Calculated properties

formula & case & theory & remark & bond length Ru-H [Å] & shortest bond length Ru-Ru [Å] & longest bond length Ru-Ru [Å] \\
\hline
bare Ru(0001) & surface Ru atom (bonded to H and 9 Ru; level with the adsorbate-free surface's top heavy atom; one of 2 alike) beside reacted SiH2 (split into SiH (on Ru) and H (on Ru)), coverage 0.99 per nm² & r²SCAN+rVV10 & other products may be lower & 1.96 & 2.58 & 2.73 \\